Calculated properties

Task: estimate the optB86b-vdW result for ZrSSe on SnS2 with the Se plane at the interface (Se-Zr-S upward), sliding from AbC AbC to AbC BcA stacking (site letters run upward, cations lowercase and anions uppercase, layers constrained to equal in-plane lattice constants) (remark: not checked against measurements; sensitive to the choice of valence shells).
Answer: Eb in AbC AbC stacking 21.88 meV/Å², ΔE_slide out of AbC AbC stacking 28.02 meV per unit cell, sliding barrier per area out of AbC AbC stacking 2.378 meV/Å², sliding barrier out of AbC BcA stacking 8.33 meV per unit cell and maximum restoring shear stress for interlayer sliding away from AbC AbC stacking 489 MPa

Task: estimate the optB86b-vdW result for a 3-layer stack of MoS2 in AbA CaC AbA stacking (sites lettered from the bottom, anions in capitals) (remark: not checked against measurements; this method probably binds layers somewhat too strongly).
Answer: interlayer binding energy per interface 25.17 meV/Å²